{"formula": "α-cristobalite SiO₂(101) surface with 4.9 single silanol groups per nm²", "case": "Sn atom (in C4H13N2OSn; bonded to O and 2 N, and to O of the surface) of the adsorbed product of the step O-Sn(NMe2)3* + H2O → O-Sn(NMe2)2(OH)* + HNMe2 (earlier: Sn(NMe2)4 binds at O-H and loses NMe2 as HNMe2), coverage 0.61 × 10¹⁴ cm⁻²", "xc": "PBEsol ΔSCF on r²SCAN+rVV10 geometries", "remark": "its lab check passed, but had no case like this; its calibration, in a metal, may not carry over; the product may have lower forms", "tin 3d5/2 ionisation energy referred to the adsorbate-free surface's vacuum level after calibration against a single measured line [eV]": 492.60}